{"compound": "orthorhombic Rb2ZrTiS5", "space_group": "Cmc21, orthorhombic", "method": "r2SCAN+rVV10", "energy above hull [meV/atom]": 54, "cohesive energy [eV/atom]": 4.73, "density [g/cm³]": 3.14}
{"compound": "Fr2KTaTe4", "space_group": "I-42m", "method": "r2SCAN+rVV10", "energy above hull [meV/atom]": 4, "density [g/cm³]": 5.40, "formation energy with spin-orbit coupling [eV/atom]": -0.925}